First-principles data

SCAN+rVV10 run on CaPdBN in No. 129, (100) surface plane, 5.6 Å film (remark: doubtful) finished: work function = 3.47 eV
HSE06 run on Nb2C, (010) film, about 8 Å thick, with Zr for the outermost Nb finished: work function = 2.86 eV
r²SCAN run on CaCoMnGe2 in No. 119, (100) surface plane, 7.9 Å film (remark: doubtful) finished: work function = 3.94 eV
PBEsol run on sodium copper trifluoride in No. 62, (100) surface plane, 11.1 Å film (remark: doubtful) finished: work function = 6.14 eV
HSE06 run on Nb2VC2, (001)-cut slab, about 11 Å thick (on the ordered crystal's own axes), with Cr for the outermost V (remark: doubtful) finished: work function = 3.71 eV
HSE06 run on Ti2Sn in No. 139, (001) surface plane, 9.0 Å film finished: work function = 3.70 eV
PBEsol run on BaCd2 in No. 74, (110) surface plane, 4.4 Å film finished: work function = 1.83 eV
PBEsol run on Rh5Cu in No. 12, (110) surface plane, 10.2 Å film finished: work function = 4.76 eV
rev-vdW-DF2 run on Hf2CSb in No. 194, (11-20) surface plane, 6.8 Å film finished: work function = 4.07 eV
LDA run on Ni2AgSi in No. 123, (110) surface plane, 7.7 Å film finished: work function = 4.83 eV
HSE06 run on La3ZnN, (11-20)-cut slab, about 11 Å thick (on the ordered crystal's own axes), with Lu for the outermost La finished: work function = 2.51 eV
v2-sregTM run on Sc4TiSb5, (001)-cut slab, about 14 Å thick ({100} on the underlying cubic axes), with La for the outermost Sc finished: work function = 4.45 eV
HSE06 run on W3MoC4 in No. 44, (100) surface plane, 5.8 Å film finished: work function = 4.58 eV
r²SCAN run on Mg2Pd3As2 in C2/m, (100) surface, 9.5 Å film finished: work function = 4.62 eV
BEEF-vdW run on Ni2GaP in No. 14, (001) surface plane, 7.8 Å film finished: work function = 4.84 eV
PBEsol run on Ti5CrRh4 in No. 123, (110) surface plane, 4.2 Å film finished: work function = 4.17 eV
PBEsol run on Co2CuSn4 in No. 166, (10-11) surface plane, 7.0 Å film finished: work function = 4.36 eV
HSE06 run on HfRhAs in No. 189, (10-10) surface plane, 17.2 Å film finished: work function = 3.66 eV
r²SCAN run on CrIr2 in No. 189, (10-10) surface plane, 12.4 Å film (remark: doubtful) finished: work function = 5.00 eV
r²SCAN run on molybdenum phosphide, (110)-cut slab, about 8 Å thick finished: work function = 4.41 eV
WC run on SrZnRhSn2 in P4/nmm, (100) surface, 4.6 Å film finished: work function = 3.44 eV
PBEsol run on SnWMoS6, neutral S vacancy (next to 1 Mo and 2 Sn) in a sheet, 27-atom cell (remark: doubtful) finished: work function = 5.10 eV
PBEsol run on Au3InGaSb, (100) film, about 8 Å thick (on the ordered crystal's own axes), with Pb for the outermost In finished: work function = 3.84 eV
HSE06 run on BaLaTe2 in R-3m, (10-10) surface, 5.4 Å film finished: work function = 2.96 eV